Computed values

compound, system, theory, remark, transition-state energy referenced to the vapour-phase reactant [eV]
reaction Ru(PhEt)(chd)* → Ru(PhEt)* + chd* on Ru(10-11), "PhEt: ethylbenzene, chd: 1,3-cyclohexadiene", r2SCAN+rVV10//rev-vdW-DF2, "the same calculation in rev-vdW-DF2 missed its lab check; only an estimate, as no saddle converged", -0.35